DFT results

When amorphous Co76P24 alloy is calculated with DFT (r2SCAN) (remark: a learned potential made the glass), the mass density is 7.982 g/cm³, the average coordination number Z is 11.8, the bond length (mean) is 2.474 Å and the formation energy per atom (E_form) is -0.152 eV per atom.
We ran r2SCAN+rVV10 on a-La2O3-HfO2 (molar ratio 69.5:30.5) (remark: a learned potential made the glass) and found that its mass density is 6.755 g/cm³, its E is 86.2 GPa, its average cation coordination is 6.41, its bond length (mean) is 2.398 Å and its formation energy per atom (E_form) is -3.71 eV per atom.